Calculated properties

SnGe4Si (space group No. 5) (under +5.4% shear between [100] and [010]) was studied in GFN1-xTB (tight binding), where its strain energy per atom equals 9.249 meV atom⁻¹ and its τ equals 2.430 GPa.

Within GGA-PBEsol, AgCuAl (space group P3m1) (-2.4% uniaxial strain along [0001]) is found to have a near-Fermi-level density of states (DOS, window half-width ≈ 0.2 eV) of 0.306 states/eV per atom, a ⟨vF⟩ of 9.050 10⁵ m/s and a uniaxial tensile stress (negative in compression) of -3.926 GPa.

rutile-type WO2 (under biaxial strain of -1.5% in the (001) plane) was studied in DFT-LDA, where its a-axis length equals 4.864 angstrom, its unit-cell parameter c equals 2.695 angstrom, its mass density equals 11.24 g cm⁻³, its average nearest-neighbor distance ⟨dNN⟩ equals 1.936 angstrom, its shortest W nearest-neighbour distance equals 1.936 angstrom and its longest W–X distance (X = first-shell neighbor) equals 2.019 angstrom. Experiment gives unstrained WO2 (δ, P21/c) a density of 10.82 g/cm³ (theoretical (X-ray) density).

Within HSE06@PBE, kalsilite (KAlSiO4) (space group No. 173) ((0001) biaxial strain, ε∥ = +2%, ε⊥ = 0) is found to have a calculated minimum direct band gap of 6.221 eV.